DFT results

With WC, we obtain for a thin (001)-oriented layer of scandium mononitride (roughly 11 Å in thickness, outermost Sc sites occupied by In) an E_vac − E_CBM of 3.91 eV.
Calculations on the (100) facet of tetragonal zirconium oxide in #137 (slab thickness = 5.4 Å) with BLYP yield an E_vac − E_CBM of 2.21 eV. As measured, ZrO2 (phase not stated) has an electron affinity of 2.5 eV.